DFT results

hydroxylated (-111) face of monoclinic-phase HfO2 with singly coordinated OH at 2.3 nm⁻² and bridging OH at 2.3 nm⁻², band of the O-H stretch of OH bonded to two Hf (one mode per cell) at the reacting site after the step O-H* + SiMe3(NMe2) → O-SiMe3* + HNMe2, cell covering 1.3 square nanometres / r2SCAN+rVV10 (remark: such values missed their lab check in r2SCAN+rVV10; the product may have lower forms) / harmonic vibrational frequency 3747 1/cm / ν_anh (Morse estimate) 3557 1/cm / harmonic wavenumber after deuteration (H → D) 2727 1/cm
hydrogen-terminated 4H-SiC(0001) surface with bilayer-high steps, band of the bend of CH bonded to three Si (4 modes per cell) at the reacting site before the step H* + H* → H2(g) (at two neighbouring atoms of a step's edge (C-H and C-H); with very narrow terraces), cell covering 2.6 square nanometres / r2SCAN+rVV10 / intensity-weighted mean harmonic frequency 957 1/cm / harmonic wavenumber after deuteration (H → D) 812 1/cm
α-cristobalite SiO2(101) surface with 4.9 single silanol groups per nm², band of the bend of OH bonded to Si (mixed with the motion of the slab's own bonds; the higher in wavenumber of 2 such; one mode per cell) at the reacting site before the step O-H* + SiH3(NiPr2) → O-SiH3* + HNiPr2, cell covering 1.6 square nanometres / PBEsol (remark: such values missed their lab check in r2SCAN+rVV10) / harmonic vibrational frequency 990 1/cm
Si(001)-(2×1) slab with the remaining surface sites passivated by hydrogen, band of the antisymmetric Ge-H stretch of GeH3 bonded to Ge (2 modes per cell) at the reacting site after the step GeH4(g) → GeH3* + H* (at the two atoms of one dimer (bare Si and bare Ge)), cell covering 2.4 square nanometres / rev-vdW-DF2 (remark: the product may have lower forms) / intensity-weighted mean harmonic frequency 2064 1/cm
NH2/NH-terminated β-Si3N4(0001) (6.0 NH2 nm⁻², 6.0 NH nm⁻²), band of the C-H stretch of CH bonded to two C and Hf (5 modes per cell) at the reacting site after the step N-H* + HfCp(NMe2)3 → N-Hf(C5H5)(NMe2)2* + HNMe2, cell covering 1.5 square nanometres / rev-vdW-DF2 (remark: such values missed their lab check in r2SCAN+rVV10; the product may have lower forms) / intensity-weighted mean harmonic frequency 3148 1/cm
amorphous Al2O3 surface with 7.2 OH groups per nm², band of the O-H stretch of hydrogen-bonded OH bonded to three Al (one mode per cell), cell covering 1.1 square nanometres / rev-vdW-DF2 (remark: such values missed their lab check in r2SCAN+rVV10; one small patch, and a learned potential made the glass) / harmonic vibrational frequency 2054 1/cm
H-saturated Si0.5Ge0.5(100)-(2×1) with one H per dimerized surface atom, band of the Si-H stretch of SiH bonded to three Ge (one mode per cell) at the reacting site before the step Si-H* + HfCl4 → Si-HfCl3* + HCl, cell covering 1.2 square nanometres / rev-vdW-DF2 (remark: one random arrangement of the alloy) / harmonic vibrational frequency 2081 1/cm
C (space group Fd-3m), interstitial N, charge +1, C2 but nearly C2v symmetry, local vibrational mode: the 2nd highest of 3, mostly of atoms other than the defect's N / HSE06 at r2SCAN's lattice / harmonic frequency 1572 1/cm